Relaxed structures from a DFT study of the reaction O-H* + WF6 → O-WF5* + HF (first ligand exchange) on α-quartz SiO2(10-10) with 7.6 vicinal silanols per nm²

They can include metastable forms and reference structures, such as a clean host or a free molecule. Learned potentials proposed many of the starting structures, and made any amorphous part.

A slab (F6H20O70Si30W), relaxed in r2SCAN+rVV10 with the first 50 atoms held:
127
Lattice="11.1211 0 0 0.9374 11.7659 0 0 0 27.5" pbc="T T F"
O 2.27 1.44 6
O 9.13 3.794 6
O 4.869 6.147 6
O 11.729 8.5 6
O 7.468 10.853 6
H 9.507 0.821 6.15
H 1.326 1.627 6.058
H 5.245 3.174 6.15
H 8.186 3.98 6.058
H 0.985 5.527 6.15
H 3.925 6.333 6.058
H 7.845 7.88 6.15
H 10.785 8.686 6.058
H 3.584 10.234 6.15
H 6.524 11.04 6.058
O 10.154 1.363 6.607
O 5.893 3.716 6.607
O 1.633 6.069 6.607
O 8.493 8.422 6.607
O 4.232 10.776 6.607
Si 2.844 0.477 7.166
Si 9.704 2.83 7.166
Si 5.443 5.183 7.166
Si 1.182 7.536 7.166
Si 8.042 9.889 7.166
O 4.239 1.069 7.729
O 11.099 3.422 7.729
O 6.838 5.776 7.729
O 2.577 8.129 7.729
O 9.437 10.482 7.729
O 1.736 0.404 8.335
O 8.596 2.757 8.335
O 4.335 5.111 8.335
O 11.195 7.464 8.335
O 6.935 9.817 8.335
O 6.589 1.14 8.897
O 2.328 3.493 8.897
O 9.188 5.846 8.897
O 4.928 8.199 8.897
O 11.788 10.553 8.897
Si 5.005 1.33 9.123
Si 0.744 3.684 9.123
Si 7.604 6.037 9.123
Si 3.343 8.39 9.123
Si 10.203 10.743 9.123
Si 8.002 1.723 9.425
Si 3.741 4.076 9.425
Si 10.601 6.429 9.425
Si 6.34 8.782 9.425
Si 2.079 11.135 9.425
O 9.006 0.483 9.651
O 4.745 2.836 9.651
O 0.484 5.189 9.651
O 7.343 7.542 9.652
O 3.082 9.895 9.652
O 4.446 0.282 10.216
O 11.311 2.637 10.221
O 7.05 4.989 10.218
O 2.79 7.342 10.218
O 9.647 9.695 10.217
O 0.94 0.154 10.818
O 7.803 2.507 10.818
O 3.542 4.862 10.817
O 10.399 7.216 10.817
O 6.138 9.569 10.816
Si 0.61 1.624 11.404
Si 7.473 3.978 11.399
Si 3.205 6.331 11.401
Si 10.058 8.684 11.402
Si 5.797 11.037 11.401
O 1.942 2.195 12.128
O 8.806 4.546 12.125
O 4.528 6.901 12.142
O 11.378 9.254 12.147
O 7.12 11.613 12.136
O 10.485 1.505 12.422
O 6.225 3.861 12.414
O 1.943 6.213 12.399
O 8.793 8.566 12.397
O 4.54 10.912 12.403
O 4.296 2.286 13.364
O 11.15 4.648 13.387
O 6.878 6.995 13.388
O 2.615 9.346 13.376
O 9.482 11.696 13.351
Si 6.962 0.19 13.507
Si 2.711 2.547 13.503
Si 9.563 4.904 13.504
Si 5.292 7.25 13.52
Si 1.029 9.599 13.522
Si 9.99 0.601 13.675
Si 5.743 2.958 13.671
Si 1.484 5.313 13.666
Si 8.331 7.67 13.667
Si 4.065 10.018 13.67
O 6.782 1.744 13.891
O 2.531 4.104 13.87
O 9.376 6.46 13.869
O 5.105 8.805 13.891
O 11.962 11.151 13.906
O 2.157 1.6 14.716
O 9.001 3.958 14.716
O 4.737 6.297 14.728
O 11.609 8.636 14.73
O 7.355 11 14.719
H 2.82 0.018 15.016
O 10.065 1.476 15.027
H 1.25 1.727 15.029
H 9.651 2.363 15.015
O 5.853 3.842 15.018
H 8.071 4.027 14.982
H 5.428 4.724 15.016
O 1.627 6.199 15.011
H 3.804 6.359 14.987
H 1.195 7.08 15.014
O 8.463 8.552 15.012
H 10.677 8.687 14.995
H 8.042 9.437 15.014
O 4.182 10.902 15.016
H 6.426 11.065 14.989
F 0.568 3.675 16.263
F 10.364 5.868 16.774
F 9.467 3.572 17.615
W 11.047 4.496 17.789
F 1.509 5.403 17.981
F 0.608 3.116 18.792
F 10.404 5.296 19.31

A slab (F6H20O70Si30W), relaxed in r2SCAN+rVV10 with the first 50 atoms held:
127
Lattice="11.1211 0 0 0.9374 11.7659 0 0 0 27.5" pbc="T T F"
O 2.27 1.44 6
O 9.13 3.794 6
O 4.869 6.147 6
O 11.729 8.5 6
O 7.468 10.853 6
H 9.507 0.821 6.15
H 1.326 1.627 6.058
H 5.245 3.174 6.15
H 8.186 3.98 6.058
H 0.985 5.527 6.15
H 3.925 6.333 6.058
H 7.845 7.88 6.15
H 10.785 8.686 6.058
H 3.584 10.234 6.15
H 6.524 11.04 6.058
O 10.154 1.363 6.607
O 5.893 3.716 6.607
O 1.633 6.069 6.607
O 8.493 8.422 6.607
O 4.232 10.776 6.607
Si 2.844 0.477 7.166
Si 9.704 2.83 7.166
Si 5.443 5.183 7.166
Si 1.182 7.536 7.166
Si 8.042 9.889 7.166
O 4.239 1.069 7.729
O 11.099 3.422 7.729
O 6.838 5.776 7.729
O 2.577 8.129 7.729
O 9.437 10.482 7.729
O 1.736 0.404 8.335
O 8.596 2.757 8.335
O 4.335 5.111 8.335
O 11.195 7.464 8.335
O 6.935 9.817 8.335
O 6.589 1.14 8.897
O 2.328 3.493 8.897
O 9.188 5.846 8.897
O 4.928 8.199 8.897
O 11.788 10.553 8.897
Si 5.005 1.33 9.123
Si 0.744 3.684 9.123
Si 7.604 6.037 9.123
Si 3.343 8.39 9.123
Si 10.203 10.743 9.123
Si 8.002 1.723 9.425
Si 3.741 4.076 9.425
Si 10.601 6.429 9.425
Si 6.34 8.782 9.425
Si 2.079 11.135 9.425
O 9.006 0.482 9.652
O 4.744 2.836 9.651
O 0.483 5.189 9.652
O 7.343 7.542 9.652
O 3.082 9.895 9.651
O 4.449 0.284 10.22
O 11.308 2.636 10.217
O 7.05 4.99 10.219
O 2.79 7.344 10.22
O 9.64 9.695 10.214
O 0.944 0.156 10.817
O 7.801 2.508 10.817
O 3.543 4.862 10.817
O 10.398 7.215 10.816
O 6.138 9.568 10.817
Si 0.601 1.624 11.4
Si 7.464 3.977 11.402
Si 3.2 6.329 11.404
Si 10.046 8.681 11.399
Si 5.797 11.036 11.404
O 1.92 2.2 12.142
O 8.789 4.546 12.141
O 11.36 9.26 12.146
O 7.118 11.606 12.147
O 4.518 6.899 12.154
O 10.462 1.5 12.399
O 6.206 3.858 12.404
O 1.933 6.202 12.395
O 8.78 8.551 12.39
O 4.536 10.911 12.404
O 4.276 2.303 13.367
O 11.136 4.646 13.398
O 6.867 7.003 13.411
O 2.601 9.338 13.359
O 9.477 11.708 13.384
Si 6.954 0.197 13.519
Si 2.691 2.553 13.516
Si 9.549 4.9 13.521
Si 5.278 7.254 13.534
Si 1.019 9.604 13.516
Si 9.993 0.61 13.67
Si 5.728 2.965 13.671
Si 1.468 5.319 13.673
Si 8.325 7.67 13.674
Si 4.047 10.017 13.665
O 6.77 1.753 13.887
O 2.509 4.108 13.893
O 9.364 6.456 13.886
O 5.091 8.811 13.9
O 11.969 11.162 13.889
O 2.132 1.607 14.729
O 8.99 3.951 14.73
O 4.721 6.305 14.742
O 11.59 8.657 14.729
O 7.349 11.006 14.73
H 2.778 0.025 14.993
O 10.124 1.502 15.011
H 1.197 1.67 14.982
H 9.689 2.379 15.018
O 5.857 3.859 15.012
H 8.056 4.013 14.986
H 5.425 4.738 15.015
O 1.606 6.215 15.009
H 3.785 6.361 14.994
H 1.172 7.094 15.015
O 8.48 8.564 15.009
H 10.655 8.713 14.985
H 8.047 9.443 15.021
O 4.133 10.904 15.009
H 6.417 11.062 14.988
F 4.771 1.336 16.121
F 6.039 11.002 17.576
F 2.852 0.56 17.7
W 4.626 0.979 17.925
F 6.396 1.421 18.147
F 4.162 2.727 18.238
F 4.495 0.59 19.713

A slab (F6H20O70Si30W), relaxed in r2SCAN+rVV10 with the first 50 atoms held:
127
Lattice="11.1211 0 0 0.9374 11.7659 0 0 0 27.5" pbc="T T F"
O 2.27 1.44 6
O 9.13 3.794 6
O 4.869 6.147 6
O 11.729 8.5 6
O 7.468 10.853 6
H 9.507 0.821 6.15
H 1.326 1.627 6.058
H 5.245 3.174 6.15
H 8.186 3.98 6.058
H 0.985 5.527 6.15
H 3.925 6.333 6.058
H 7.845 7.88 6.15
H 10.785 8.686 6.058
H 3.584 10.234 6.15
H 6.524 11.04 6.058
O 10.154 1.363 6.607
O 5.893 3.716 6.607
O 1.633 6.069 6.607
O 8.493 8.422 6.607
O 4.232 10.776 6.607
Si 2.844 0.477 7.166
Si 9.704 2.83 7.166
Si 5.443 5.183 7.166
Si 1.182 7.536 7.166
Si 8.042 9.889 7.166
O 4.239 1.069 7.729
O 11.099 3.422 7.729
O 6.838 5.776 7.729
O 2.577 8.129 7.729
O 9.437 10.482 7.729
O 1.736 0.404 8.335
O 8.596 2.757 8.335
O 4.335 5.111 8.335
O 11.195 7.464 8.335
O 6.935 9.817 8.335
O 6.589 1.14 8.897
O 2.328 3.493 8.897
O 9.188 5.846 8.897
O 4.928 8.199 8.897
O 11.788 10.553 8.897
Si 5.005 1.33 9.123
Si 0.744 3.684 9.123
Si 7.604 6.037 9.123
Si 3.343 8.39 9.123
Si 10.203 10.743 9.123
Si 8.002 1.723 9.425
Si 3.741 4.076 9.425
Si 10.601 6.429 9.425
Si 6.34 8.782 9.425
Si 2.079 11.135 9.425
O 4.744 2.836 9.649
O 9.006 0.482 9.652
O 0.484 5.189 9.653
O 7.342 7.542 9.655
O 3.083 9.896 9.652
O 4.461 0.29 10.231
O 11.306 2.63 10.206
O 7.052 4.988 10.22
O 2.803 7.345 10.23
O 9.621 9.69 10.199
O 0.952 0.156 10.818
O 7.8 2.501 10.819
O 3.553 4.862 10.818
O 10.39 7.212 10.815
O 6.129 9.572 10.819
Si 0.637 1.636 11.388
Si 7.479 3.975 11.401
Si 3.225 6.331 11.412
Si 10.034 8.681 11.386
Si 5.814 11.043 11.413
O 1.984 2.223 12.074
O 8.817 4.536 12.116
O 4.555 6.892 12.149
O 11.355 9.272 12.103
O 7.131 11.595 12.17
O 10.536 1.541 12.43
O 6.238 3.852 12.423
O 1.975 6.203 12.423
O 8.785 8.553 12.397
O 4.546 10.947 12.422
O 2.595 9.302 13.257
O 9.523 11.748 13.302
O 4.304 2.288 13.361
O 11.167 4.631 13.36
O 6.889 7.01 13.426
Si 7.004 0.195 13.521
Si 2.721 2.549 13.472
Si 9.581 4.88 13.496
Si 5.302 7.256 13.537
Si 1.017 9.587 13.474
Si 4.02 9.976 13.597
Si 10.039 0.611 13.66
Si 5.75 2.959 13.686
Si 1.489 5.308 13.685
Si 8.357 7.657 13.682
O 6.773 1.735 13.925
O 2.515 4.08 13.907
O 9.387 6.433 13.864
O 5.101 8.826 13.866
O 11.999 11.146 13.852
O 2.142 1.541 14.635
O 9.03 3.921 14.701
O 4.739 6.321 14.748
O 11.6 8.632 14.679
O 7.506 10.969 14.738
H 2.684 0.093 14.852
O 10.152 1.465 15.025
H 1.234 1.646 14.966
H 9.726 2.347 15.036
O 5.844 3.846 15.027
H 8.115 4.017 15.003
H 5.407 4.721 15.039
O 1.588 6.182 15.034
H 1.181 7.072 15.034
O 8.55 8.531 15.023
H 10.677 8.703 14.973
H 8.148 9.426 15.037
O 3.963 10.915 14.954
H 3.849 6.478 15.099
H 6.705 11.068 15.267
F 3.365 8.769 16.094
F 5.647 10.05 16.6
F 2.121 10.754 16.661
F 3.468 0.277 17.1
W 3.852 10.268 17.12
F 4.364 8.895 18.243
F 3.237 10.815 18.771

A slab (F6H20O70Si30W), relaxed in r2SCAN+rVV10 with the first 50 atoms held:
127
Lattice="11.1211 0 0 0.9374 11.7659 0 0 0 27.5" pbc="T T F"
O 2.27 1.44 6
O 9.13 3.794 6
O 4.869 6.147 6
O 11.729 8.5 6
O 7.468 10.853 6
H 1.326 1.627 6.058
H 8.186 3.98 6.058
H 3.925 6.333 6.058
H 10.785 8.686 6.058
H 6.524 11.04 6.058
H 9.506 0.821 6.15
H 5.246 3.174 6.15
H 0.985 5.527 6.15
H 7.845 7.88 6.15
H 3.584 10.234 6.15
O 10.154 1.363 6.607
O 5.894 3.716 6.607
O 1.632 6.069 6.607
O 8.493 8.422 6.607
O 4.232 10.776 6.607
Si 2.844 0.477 7.166
Si 9.704 2.83 7.166
Si 5.443 5.183 7.166
Si 1.182 7.536 7.166
Si 8.042 9.89 7.166
O 4.239 1.069 7.729
O 11.099 3.422 7.729
O 6.838 5.776 7.729
O 2.577 8.129 7.729
O 9.437 10.482 7.729
O 1.736 0.404 8.334
O 8.596 2.757 8.334
O 4.335 5.11 8.334
O 11.196 7.464 8.334
O 6.935 9.817 8.334
O 6.589 1.14 8.897
O 2.328 3.493 8.897
O 9.188 5.846 8.897
O 4.928 8.199 8.897
O 11.788 10.552 8.897
Si 5.005 1.33 9.123
Si 0.744 3.684 9.123
Si 7.604 6.037 9.123
Si 3.343 8.39 9.123
Si 10.203 10.743 9.123
Si 8.002 1.723 9.425
Si 3.741 4.076 9.425
Si 10.601 6.429 9.425
Si 6.34 8.782 9.425
Si 2.079 11.135 9.425
O 9.005 0.482 9.652
O 4.743 2.835 9.652
O 0.484 5.189 9.651
O 7.344 7.542 9.652
O 3.083 9.895 9.652
O 4.451 0.283 10.218
O 11.31 2.637 10.218
O 7.043 4.989 10.215
O 2.79 7.344 10.223
O 9.647 9.695 10.217
O 0.94 0.156 10.817
O 7.8 2.508 10.817
O 3.54 4.861 10.817
O 10.401 7.213 10.817
O 6.142 9.568 10.817
Si 0.599 1.624 11.402
Si 7.456 3.976 11.399
Si 3.21 6.331 11.406
Si 10.065 8.683 11.399
Si 5.804 11.037 11.401
O 1.918 2.193 12.149
O 8.777 4.554 12.135
O 4.541 6.901 12.133
O 11.393 9.253 12.132
O 7.126 11.608 12.143
O 10.454 1.504 12.396
O 6.198 3.85 12.401
O 1.962 6.21 12.421
O 8.81 8.564 12.405
O 4.543 10.917 12.399
O 11.14 4.635 13.349
O 4.273 2.29 13.385
O 6.89 6.997 13.381
O 2.622 9.354 13.377
O 9.477 11.705 13.392
Si 6.952 0.192 13.522
Si 2.687 2.541 13.526
Si 9.557 4.897 13.506
Si 5.304 7.255 13.511
Si 1.036 9.61 13.507
Si 9.993 0.611 13.668
Si 5.725 2.961 13.672
Si 1.463 5.308 13.674
Si 8.342 7.666 13.672
Si 4.075 10.02 13.665
O 6.764 1.747 13.895
O 2.498 4.093 13.907
O 9.382 6.452 13.885
O 5.12 8.811 13.879
O 11.974 11.166 13.872
O 2.141 1.58 14.733
O 9.009 3.945 14.718
O 4.748 6.305 14.72
O 11.599 8.666 14.721
O 7.337 11.003 14.729
H 2.837 0.026 15.007
O 10.13 1.495 15.012
H 1.208 1.633 14.996
H 9.703 2.377 15.018
O 5.849 3.85 15.013
H 8.079 4.012 14.986
H 5.419 4.73 15.016
O 1.537 6.185 15.026
H 3.84 6.431 15.034
H 1.126 7.072 15.013
O 8.47 8.553 15.015
H 10.666 8.731 14.982
H 8.037 9.432 15.02
O 4.205 10.91 15.008
H 6.405 11.066 14.991
F 3.15 8.388 16.253
F 1.835 10.584 16.792
F 0.95 8.29 17.643
W 2.536 9.209 17.791
F 4.124 10.112 17.96
F 3.231 7.825 18.78
F 1.923 10.005 19.327

A slab (F5H19O70Si30W), relaxed in r2SCAN+rVV10 with the first 50 atoms held:
125
Lattice="11.1211 0 0 0.9374 11.7659 0 0 0 27.5" pbc="T T F"
O 2.27 1.44 6
O 9.13 3.794 6
O 4.869 6.147 6
O 11.729 8.5 6
O 7.468 10.853 6
H 9.507 0.821 6.15
H 1.326 1.627 6.058
H 5.245 3.174 6.15
H 8.186 3.98 6.058
H 0.985 5.527 6.15
H 3.925 6.333 6.058
H 7.845 7.88 6.15
H 10.785 8.686 6.058
H 3.584 10.234 6.15
H 6.524 11.04 6.058
O 10.154 1.363 6.607
O 5.893 3.716 6.607
O 1.633 6.069 6.607
O 8.493 8.422 6.607
O 4.232 10.776 6.607
Si 2.844 0.477 7.166
Si 9.704 2.83 7.166
Si 5.443 5.183 7.166
Si 1.182 7.536 7.166
Si 8.042 9.889 7.166
O 4.239 1.069 7.729
O 11.099 3.422 7.729
O 6.838 5.776 7.729
O 2.577 8.129 7.729
O 9.437 10.482 7.729
O 1.736 0.404 8.335
O 8.596 2.757 8.335
O 4.335 5.111 8.335
O 11.195 7.464 8.335
O 6.935 9.817 8.335
O 6.589 1.14 8.897
O 2.328 3.493 8.897
O 9.188 5.846 8.897
O 4.928 8.199 8.897
O 11.788 10.553 8.897
Si 5.005 1.33 9.123
Si 0.744 3.684 9.123
Si 7.604 6.037 9.123
Si 3.343 8.39 9.123
Si 10.203 10.743 9.123
Si 8.002 1.723 9.425
Si 3.741 4.076 9.425
Si 10.601 6.429 9.425
Si 6.34 8.782 9.425
Si 2.079 11.135 9.425
O 4.747 2.837 9.647
O 9.005 0.482 9.652
O 0.483 5.189 9.653
O 7.342 7.543 9.655
O 3.083 9.895 9.654
O 4.456 0.29 10.236
O 11.315 2.628 10.211
O 7.066 4.989 10.224
O 2.796 7.344 10.221
O 9.626 9.691 10.202
O 0.954 0.152 10.821
O 7.813 2.507 10.82
O 3.536 4.856 10.815
O 10.392 7.214 10.815
O 6.111 9.569 10.819
Si 0.682 1.643 11.392
Si 7.512 3.986 11.404
Si 3.206 6.324 11.398
Si 10.036 8.682 11.389
Si 5.838 11.049 11.413
O 2.052 2.224 12.024
O 8.86 4.544 12.11
O 4.544 6.862 12.134
O 11.356 9.269 12.117
O 7.198 11.589 12.095
O 6.278 3.892 12.435
O 1.944 6.225 12.398
O 8.782 8.555 12.396
O 10.616 1.56 12.475
O 4.629 10.967 12.5
O 2.62 9.324 13.232
O 9.57 11.735 13.214
O 4.361 2.292 13.323
Si 7.058 0.208 13.444
Si 2.77 2.542 13.444
O 11.186 4.639 13.414
O 6.899 6.958 13.387
Si 9.597 4.892 13.508
Si 5.312 7.194 13.513
Si 1.04 9.591 13.47
Si 4.06 9.945 13.601
Si 10.059 0.61 13.662
Si 5.795 2.957 13.668
Si 1.526 5.302 13.665
Si 8.344 7.649 13.67
O 2.587 4.103 13.818
O 5.109 8.762 13.847
O 6.848 1.747 13.859
O 9.403 6.451 13.869
O 12 11.132 13.896
O 2.194 1.582 14.605
O 9.019 3.943 14.705
O 4.757 6.266 14.733
O 11.676 8.612 14.685
O 7.453 11.026 14.665
O 10.048 1.435 15.044
H 1.32 1.717 14.988
H 9.656 2.33 15.031
O 5.906 3.808 15.036
H 8.091 4.024 14.975
O 1.703 6.174 15.017
H 3.818 6.306 14.98
H 1.274 7.053 15.031
O 8.463 8.534 15.012
H 10.762 8.68 15.003
H 8.041 9.416 15.012
H 5.467 4.682 15.057
O 3.937 10.695 15.061
H 7.025 11.482 15.401
F 4.647 0.416 16.486
F 5.631 9.608 16.727
W 4.286 10.88 16.854
F 2.074 0.409 17.125
F 3.075 9.561 17.283
F 4.748 11.013 18.641

A slab (F5H19O70Si30W), relaxed in r2SCAN+rVV10 with the first 50 atoms held:
125
Lattice="11.1211 0 0 0.9374 11.7659 0 0 0 27.5" pbc="T T F"
O 2.27 1.44 6
O 9.13 3.794 6
O 4.869 6.147 6
O 11.729 8.5 6
O 7.468 10.853 6
H 9.507 0.821 6.15
H 1.326 1.627 6.058
H 5.245 3.174 6.15
H 8.186 3.98 6.058
H 0.985 5.527 6.15
H 3.925 6.333 6.058
H 7.845 7.88 6.15
H 10.785 8.686 6.058
H 3.584 10.234 6.15
H 6.524 11.04 6.058
O 10.154 1.363 6.607
O 5.893 3.716 6.607
O 1.633 6.069 6.607
O 8.493 8.422 6.607
O 4.232 10.776 6.607
Si 2.844 0.477 7.166
Si 9.704 2.83 7.166
Si 5.443 5.183 7.166
Si 1.182 7.536 7.166
Si 8.042 9.889 7.166
O 4.239 1.069 7.729
O 11.099 3.422 7.729
O 6.838 5.776 7.729
O 2.577 8.129 7.729
O 9.437 10.482 7.729
O 1.736 0.404 8.335
O 8.596 2.757 8.335
O 4.335 5.111 8.335
O 11.195 7.464 8.335
O 6.935 9.817 8.335
O 6.589 1.14 8.897
O 2.328 3.493 8.897
O 9.188 5.846 8.897
O 4.928 8.199 8.897
O 11.788 10.553 8.897
Si 5.005 1.33 9.123
Si 0.744 3.684 9.123
Si 7.604 6.037 9.123
Si 3.343 8.39 9.123
Si 10.203 10.743 9.123
Si 8.002 1.723 9.425
Si 3.741 4.076 9.425
Si 10.601 6.429 9.425
Si 6.34 8.782 9.425
Si 2.079 11.135 9.425
O 4.747 2.837 9.646
O 9.005 0.482 9.652
O 0.483 5.189 9.653
O 7.342 7.542 9.655
O 3.083 9.895 9.654
O 4.456 0.29 10.236
O 11.315 2.628 10.211
O 7.067 4.989 10.224
O 2.795 7.344 10.22
O 9.625 9.69 10.202
O 0.954 0.152 10.821
O 7.813 2.507 10.82
O 3.536 4.856 10.815
O 10.392 7.214 10.815
O 6.111 9.569 10.819
Si 0.682 1.643 11.392
Si 7.513 3.986 11.404
Si 3.206 6.324 11.398
Si 10.035 8.682 11.389
Si 5.839 11.049 11.413
O 2.052 2.224 12.024
O 8.861 4.544 12.11
O 4.546 6.863 12.131
O 11.355 9.269 12.116
O 7.2 11.59 12.095
O 6.28 3.892 12.435
O 1.946 6.225 12.398
O 8.782 8.554 12.395
O 10.614 1.56 12.475
O 4.631 10.968 12.502
O 2.621 9.324 13.227
O 9.57 11.734 13.217
O 4.361 2.293 13.323
Si 7.057 0.208 13.445
Si 2.77 2.542 13.444
O 11.187 4.641 13.414
O 6.898 6.957 13.388
Si 9.597 4.893 13.508
Si 5.311 7.194 13.511
Si 1.041 9.591 13.468
Si 4.06 9.944 13.6
Si 10.06 0.61 13.663
Si 5.795 2.958 13.669
Si 1.526 5.302 13.666
Si 8.342 7.649 13.67
O 2.586 4.102 13.819
O 5.108 8.761 13.848
O 6.848 1.747 13.861
O 9.402 6.451 13.87
O 12.002 11.132 13.894
O 2.197 1.58 14.606
O 9.021 3.942 14.705
O 4.754 6.264 14.73
O 11.678 8.612 14.684
O 7.45 11.026 14.664
O 10.05 1.434 15.045
H 1.322 1.711 14.988
H 9.658 2.33 15.032
O 5.905 3.81 15.036
H 8.093 4.024 14.976
O 1.705 6.175 15.017
H 3.814 6.305 14.977
H 1.277 7.054 15.031
O 8.46 8.534 15.012
H 10.765 8.68 15.001
H 8.037 9.416 15.013
H 5.465 4.684 15.055
O 3.933 10.692 15.061
H 7.027 11.483 15.403
F 4.626 0.44 16.476
F 5.643 9.636 16.732
W 4.281 10.892 16.852
F 2.052 0.404 17.117
F 3.089 9.558 17.29
F 4.742 11.04 18.638

A slab (F5H19O70Si30W), relaxed in r2SCAN+rVV10 with the first 50 atoms held:
125
Lattice="11.1211 0 0 0.9374 11.7659 0 0 0 27.5" pbc="T T F"
O 2.27 1.44 6
O 9.13 3.794 6
O 4.869 6.147 6
O 11.729 8.5 6
O 7.468 10.853 6
H 9.507 0.821 6.15
H 1.326 1.627 6.058
H 5.245 3.174 6.15
H 8.186 3.98 6.058
H 0.985 5.527 6.15
H 3.925 6.333 6.058
H 7.845 7.88 6.15
H 10.785 8.686 6.058
H 3.584 10.234 6.15
H 6.524 11.04 6.058
O 10.154 1.363 6.607
O 5.893 3.716 6.607
O 1.633 6.069 6.607
O 8.493 8.422 6.607
O 4.232 10.776 6.607
Si 2.844 0.477 7.166
Si 9.704 2.83 7.166
Si 5.443 5.183 7.166
Si 1.182 7.536 7.166
Si 8.042 9.889 7.166
O 4.239 1.069 7.729
O 11.099 3.422 7.729
O 6.838 5.776 7.729
O 2.577 8.129 7.729
O 9.437 10.482 7.729
O 1.736 0.404 8.335
O 8.596 2.757 8.335
O 4.335 5.111 8.335
O 11.195 7.464 8.335
O 6.935 9.817 8.335
O 6.589 1.14 8.897
O 2.328 3.493 8.897
O 9.188 5.846 8.897
O 4.928 8.199 8.897
O 11.788 10.553 8.897
Si 5.005 1.33 9.123
Si 0.744 3.684 9.123
Si 7.604 6.037 9.123
Si 3.343 8.39 9.123
Si 10.203 10.743 9.123
Si 8.002 1.723 9.425
Si 3.741 4.076 9.425
Si 10.601 6.429 9.425
Si 6.34 8.782 9.425
Si 2.079 11.135 9.425
O 4.747 2.837 9.648
O 9.005 0.482 9.651
O 0.483 5.189 9.653
O 7.342 7.542 9.655
O 3.083 9.895 9.653
O 4.454 0.288 10.231
O 11.312 2.627 10.207
O 7.061 4.99 10.226
O 2.797 7.345 10.222
O 9.628 9.691 10.204
O 0.956 0.153 10.82
O 7.809 2.504 10.819
O 3.54 4.861 10.815
O 10.391 7.213 10.815
O 6.119 9.57 10.82
Si 0.679 1.644 11.389
Si 7.496 3.978 11.405
Si 3.206 6.328 11.402
Si 10.043 8.682 11.389
Si 5.839 11.05 11.409
O 2.046 2.232 12.023
O 8.84 4.535 12.116
O 4.539 6.874 12.144
O 11.366 9.267 12.112
O 7.192 11.604 12.096
O 6.258 3.861 12.431
O 1.94 6.232 12.396
O 8.793 8.557 12.401
O 10.606 1.561 12.466
O 4.624 10.965 12.486
O 9.559 11.753 13.23
O 2.62 9.33 13.254
O 4.33 2.281 13.367
O 11.182 4.63 13.398
O 6.897 6.973 13.388
Si 7.043 0.202 13.456
Si 2.739 2.551 13.457
Si 9.594 4.881 13.504
Si 5.31 7.21 13.522
Si 1.036 9.594 13.473
Si 4.06 9.961 13.605
Si 10.057 0.618 13.661
Si 5.771 2.949 13.682
Si 1.514 5.31 13.663
Si 8.352 7.644 13.669
O 2.583 4.118 13.816
O 6.81 1.73 13.9
O 9.401 6.438 13.863
O 5.107 8.777 13.867
O 11.992 11.136 13.887
O 2.107 1.613 14.607
O 7.461 10.965 14.639
O 9.02 3.934 14.706
O 4.765 6.276 14.74
O 11.659 8.62 14.686
H 1.217 1.767 14.947
O 10.071 1.448 15.041
H 9.665 2.339 15.032
O 5.897 3.82 15.036
H 8.092 4.017 14.976
O 1.665 6.179 15.017
H 3.84 6.352 15.027
H 1.24 7.06 15.027
O 8.488 8.521 15.017
H 10.744 8.691 14.999
H 8.092 9.416 14.99
O 3.95 10.76 15.041
H 5.459 4.695 15.053
H 6.993 11.296 15.414
F 3.949 8.826 16.743
F 2.097 10.702 16.945
W 3.934 10.679 16.878
F 5.809 10.743 16.881
F 3.011 0.728 17.154
F 4.014 10.389 18.702
